Formula & Space group & Theory & Remark & Enthalpy of formation [eV per atom] \\
\hline
tetragonal Hf2ZrTiSe8 & I-4 & DFT-r2SCAN & doubtful: it includes the strain energy of another functional's geometry & -1.2 \\
cubic Ho4NiCd & F-43m & DFT-PBE & - & -0.3 \\
In2TeS & Fmmm & DFT (LDA) & doubtful: it includes the strain energy of another functional's geometry & -0.3 \\
cubic Ba4Zr3TaO12 & Im-3m & DFT (LDA) & - & -3.6 \\
ZrSi3O8 & Cmmm & DFT-r2SCAN & - & -2.9 \\
trigonal Bi2SbSe3 & P-3m1 & DFT-PBEsol & - & -0.2 \\
monoclinic Lu2TaNbO8 & P2 & DFT-PBEsol & - & -3.3 \\
ErHo2FeB7 & Cmcm & DFT-PBE & - & -0.6 \\
tetragonal SmPrV4Ge4 & P4/mmm & DFT-PBE & - & -0.5 \\
orthorhombic BeGeCTe & I212121 & DFT-PBE & doubtful: it includes the strain energy of another functional's geometry & 0.4 \\
GeSi9 & I-4 & DFT-r2SCAN & - & 0.0 \\
monoclinic TiMo & C2/m & PET-OMat-S (machine-learned potential) & - & 0.1 \\
YAg5 & P6/mmm & AM05 & - & -0.1 \\
orthorhombic SnWO5 & Pmc21 & DFT-PBE & - & -1.8 \\
rammelsbergite (NiAs2) & Pnnm & DFT-PBE & - & -0.2 \\
orthorhombic Lu2In3Al3 & Pmm2 & PET-OMAD-S (machine-learned potential) & - & -0.3 \\
cubic La4BiSb3 & Pm-3m & DFT-r2SCAN & - & -1.5 \\
orthorhombic MoPAs & Cmc21 & DFT (LDA) & doubtful: it includes the strain energy of another functional's geometry & -0.5 \\
tetragonal Sr2NbSnO6 & P4/mmm & DFT-r2SCAN & doubtful: it includes the strain energy of another functional's geometry & -2.7 \\
Sr2HfSnO6 & P4/mmm & vdW-DF-cx & doubtful: it includes the strain energy of another functional's geometry & -3.1 \\
K4CdP2 & R-3m & DFT-PBEsol & - & -0.3 \\
hexagonal Cu11Ni & P-6m2 & DFT-PBEsol & - & 0.0 \\
monoclinic Ti4VCrC4 & C2/m & SevenNet-0 (machine-learned potential) & - & -0.6 \\
monoclinic W3MoSi8 & P2/m & DFT-PBEsol & - & -0.5 \\